ZrCu4In (space group F-43m)
functional: PBEsol with the coupling to phonons
γ: 11.07 mJ/(mol K²)

C3N6Sc2 (space group P6/mmm, no. 191)
functional: r2SCAN
calculated smallest direct gap: 2.58 eV

F2LiO2Ta (space group I-4m2, no. 119)
functional: HSE06
calculated smallest direct gap: 5.06 eV

F4LiOTa (space group Cc, no. 9)
functional: GW (G₀W₀@r2SCAN)
calculated band gap: 7.65 eV

Pb2ZrTiO6 (space group P4mm)
functional: r2SCAN
crystal density: 7.82 g/cm^3
energy relative to the most stable decomposition products: 21 meV atom⁻¹
cohesive energy per atom: 5.93 eV/atom

Rb2NaScI6 (space group Fm-3m)
functional: an optimally tuned hybrid with spin-orbit coupling
calculated band gap: 4.76 eV

CoCu (space group P4/mmm, no. 123)
functional: r2SCAN
crystal density: 9.04 g/cm^3
energy relative to the most stable decomposition products: 148 meV atom⁻¹
cohesive energy per atom: 4.16 eV/atom
total density of states (TDOS) at EF: 0.43 per eV per atom

Cs3GaS3 (space group C2/m, no. 12)
functional: r2SCAN
formation energy per atom: -1.33 eV/atom